{"formula": "Zn3Rh4Ta", "sg": "P4/mmm", "case": "interstitial hydrogen atom (H_i)", "xc": "r²SCAN", "H–host binding energy for a single guest atom [eV]": -0.55, "effective volume of one added hydrogen atom [Å^3]": 3.4, "net cell magnetic moment change ΔM for one added H atom [μ_B]": 0.00}